compound	space group	theory	ΔH_f [eV/atom]
Ag1 Al4 Ca1 Ge2	No. 166	GGA-PBEsol	-0.27
Ag1 La2 Ru1	No. 11	PET-OMat-S (machine-learned potential)	-0.28
Mg4Pt3AuAl2	C2	r²SCAN+SOC	-0.80
Ga1 O6 Sc1 Zn3	No. 160	r²SCAN+D3(BJ)	-2.26